An S atom (bonded to O and Cl, and to O of the surface; accepting an H bond from O) of intact adsorbed SOCl2 on hydroxylated m-HfO2(-111) slab with 2.3 singly coordinated and 2.3 bridge-bonded OH groups per nm² of surface (adsorption density 0.76 nm⁻²) was studied in HSE06 ΔSCF on r²SCAN+rVV10 geometries (remark: its lab check passed, but had no case like this; partly dissociated, with a bond stretched by over 18%; at best metastable, as a reacted form is lower; less sure, as electrons probably drifted into a level that the hole pulls down), where its core-level S 2p3/2 binding energy (from the vacuum level of the adsorbate-free surface, calibrated to one measured line) equals 172.32 eV.
Within r²SCAN ΔSCF on r²SCAN+rVV10 geometries, an S atom (in SH; bonded to H, and to 2 Ti of the surface) of the adsorbed product of the step H2S → SH* + H* (H2S dissociates at a bond to H) on pristine TiN(100) (adsorption density 0.86 nm⁻²) (remark: its lab check passed, but had no case like this; the product may have lower forms) is found to have a core-level S 2p3/2 binding energy (from the Fermi level, calibrated to one measured line) of 161.82 eV.
Within PBEsol ΔSCF on r²SCAN+rVV10 geometries, an S atom (in a molecule with no bond to the surface; bonded to H and C; accepting an H bond from O, donating an H bond to O) of intact adsorbed HexSH on OH/H-terminated Si(100)-(2×1) (one of each per dimer, all OH on the same side of the dimer row) (adsorption density 0.85 nm⁻²) (remark: its lab check passed, but had no case like this; the surface is metastable, as it has a lower form) is found to have a core-level S 2p3/2 binding energy (from the vacuum level of the adsorbate-free surface, calibrated to one measured line) of 167.90 eV.
An S atom (bonded to 4 F, and to Ir of the surface) of intact adsorbed SF4 on Ir(111), with a quarter layer of O in fcc hollows (2×2) (coverage 0.98 per nm²) was studied in r²SCAN ΔSCF on r²SCAN+rVV10 geometries (remark: its lab check passed, but had no case like this; at best metastable, as a reacted form is lower), where its core-level S 2p3/2 binding energy (from the Fermi level, calibrated to one measured line) equals 168.40 eV.
Within r²SCAN ΔSCF on r²SCAN+rVV10 geometries, an S atom (bonded to H and C, and to 2 Ta of the surface) of intact adsorbed EtSH on bare Ta(110) slab (adsorption density 0.81 nm⁻²) (remark: its lab check passed, but had no case like this; at best metastable, as a reacted form is lower) is found to have a core-level S 2p3/2 binding energy (from the Fermi level, calibrated to one measured line) of 163.78 eV.
Within PBEsol ΔSCF on r²SCAN+rVV10 geometries, a surface S atom (bonded to Ge, and to Zn of the adsorbate; 0.1 Å below the adsorbate-free surface's top heavy atom) beside the adsorbed product of the step S-H* + ZnEt2 → S-ZnEt* + C2H6 on SH/H-terminated Ge(100)-(2×1) (one of each per dimer, all SH on the same side of the dimer row) (adsorption density 0.78 nm⁻²) (remark: its lab check passed, but had no case like this; the product may have lower forms) is found to have a core-level S 2p3/2 binding energy (from the vacuum level of the adsorbate-free surface, calibrated to one measured line) of 166.12 eV.
Within HSE06 ΔSCF on r²SCAN+rVV10 geometries, an S atom (bonded to 6 F) of intact adsorbed SF6 on ZrO2(-111) (monoclinic, clean surface) (adsorption density 0.75 nm⁻²) (remark: its lab check passed, but had no case like this; less sure, as electrons probably drifted into a level that the hole pulls down; functionals disagree widely) is found to have a core-level S 2p3/2 binding energy (from the vacuum level of the adsorbate-free surface, calibrated to one measured line) of 179.38 eV.
An S atom (bonded to H and C, and to Cu of the surface) of intact adsorbed HexSH on bare Cu(111) slab (adsorption density 0.67 nm⁻²) was studied in RPBE ΔSCF on r²SCAN+rVV10 geometries (remark: its lab check passed, but had no case like this), where its core-level S 2p3/2 binding energy (from the Fermi level, calibrated to one measured line) equals 163.60 eV.